Calculated properties

compound & symmetry & theory & remark & result \\
\hline
RuCo2PtAl4 & Cmmm & SevenNet-0 (machine-learned potential) & without LO-TO splitting & top optical phonon 376 cm-1 \\
BaNi2AsBi & I4mm & DFT (r2SCAN) & - & calculated band gap 0.00 eV \\